## ordered Cd0.5Zn0.5O [Cm], under biaxial strain of +1.5% in the (001) plane
GGA-PBE results
cell length a: 12.83 Å
b-axis length: 3.496 Å
lattice parameter c: 8.156 Å
density ρ: 5.902 g cm⁻³
nearest-neighbor distance averaged over all atoms: 2.079 Å
shortest O–neighbor distance in the first coordination shell: 2.008 Å